DFT results

Task: estimate the r²SCAN result for the (100) surface of SrCuSeF in P4/nmm (8.0 Å film).
Answer: IP 3.82 eV

Q: What does HSE give for a free-standing 2D crystal of AsSn?
A: The IP is 5.75 eV.

Q: What does r²SCAN give for Br<sub>2</sub>Cl<sub>4</sub>Cs<sub>2</sub>Te(100) surface in I4/mmm, tetragonal (3.8 Å film)?
A: The IP is 6.50 eV.

Q: What does LDA give for a free-standing 2D crystal of MgPSe<sub>3</sub> in R-3, rhombohedral (1 layer)?
A: The IP is 6.12 eV.

Q: What does BEEF-vdW give for AlBNP(11-20) surface in P3m1, trigonal (4.7 Å film)?
A: The IP is 5.66 eV.

Q: What does SG4 give for the (100) surface of Al4PAs2Sb in I-42m (11.5 Å film)?
A: The IP is 4.96 eV.

Task: estimate the rev-vdW-DF2 result for a free-standing 2D crystal of HfPt<sub>2</sub>S<sub>2</sub>Se<sub>4</sub> in C2/m, monoclinic (2 layers).
Answer: IP 5.50 eV

Q: What does LDA give for the (100) surface of Al3As2Sb in Pmn21 (12.4 Å film)?
A: The IP is 5.26 eV.